| formula | space group | system | functional | remark | mean electron effective mass [electron masses] |
|---|---|---|---|---|---|
| In3GaSe4 | - | ultrathin sheet | PBEsol | - | 0.17 |
| Bi4S3Se3 | C2/m, No. 12 | - | PBE+D3 | doubtful: the gap is so narrow that the bands may be inverted | 0.16 |